According to vdW-DF-C09, Ru₂ZnAl₃ in Cmmm, #65 has a formation energy of -0.48 eV/atom.
At the HSE06 level, TiRh₇ in Fm-3m, #225 (remark: without LO-TO splitting) shows a highest zone-center phonon frequency of 264 cm-1.
At the HSE06 level, CrCu₃Te₂Se₂ in Cmm2, #35 shows a volume of 25.0 Å³/atom.
At the r²SCAN level, BeCd₂O₃ in Imm2, #44 (-1.6% biaxial strain in the (001) plane) shows a lowest optical phonon at the zone centre (negative if imaginary) of 59.66 cm⁻¹.
According to HSE03, YPd in Cmcm, #63 (+1.2% uniaxial strain along [010]) has a calculated band gap of 0.00 eV.
At the HSEsol level, Hf₂WNi in P4/mmm, #123 (on the lattice of Ti2WNi) shows a calculated band gap of 0.00 eV.
At the HSE06 level, InHCl in I4/mmm, #139 (at 2 GPa) shows a lattice constant a of 4.161 Å and a longest distance from Cl to its first shell of neighbours of 3.072 Å.
At the PBEsol+D3(BJ) level, zinc-blende GaN in F-43m (+1.5% shear strain between [110] and [001]) shows an energy relative to the unstrained cell of 1.213 meV/atom and a shear stress of 2.311 GPa.